transition-state theory on r2SCAN+rVV10 (no better than guessing on published processes) gives the initial uptake of tetrakis(dimethylamido)zirconium with no inhibitor on bare Cu(111) surface relative to amorphous Al₂O₃ with 7.2 OH nm⁻² (precursor at 10 Pa) (remark: this method missed its lab check on sticking probabilities; first steps on ideal surfaces, not a film's selectivity; one patch of a glass that a learned potential made; the slab has a lower form; this approach missed its lab check on selectivity; uptake on Cu(111) may be too high) a log10 of the Cu(111)/Al₂O₃ uptake rate ratio at 150 °C of 0.0, a log10 of the Cu(111)/Al₂O₃ uptake rate ratio at 250 °C of 0.0 and a log10 of the Cu(111)/Al₂O₃ uptake rate ratio at 350 °C of 0.0.